InGaZnO4 (amorphous), O atom (bonded to 1 In, 1 Ga and 2 Zn; 3.22 Å from the defect) at an O vacancy (charge +2; the missing O was bonded to 2 Ga and 1 Zn; nearest metals Ga at 2.3 Å, Zn at 2.6 Å, Ga at 3.0 Å, Ga at 3.4 Å and Zn at 3.4 Å) by LAK on r²SCAN geometries (remark: such values missed their lab check; a learned potential made the glass) -> C_Q (e²qQ/h) of ¹⁷O 3.31 MHz